Crystal & Space group & Case & Theory & Result \\
\hline
InIrO & P$\bar{3}$ & - & r²SCAN & formation enthalpy -0.97 eV per atom \\
BiMnF$_{6}$ & P2$_{1}$/c & - & r2SCAN+U+rVV10 & volume per atom 13.2 A^3/atom \\
Ba2CaRuSb3 & P1 & compare: mixture & RPBE & DFT-RPBE band gap energy E$_{g}$ 0.00 eV \\
Y$_{2}$NbS$_{5}$ & P$\bar{1}$ & - & r2SCAN+rVV10 & volume per atom 20.7 A^3/atom \\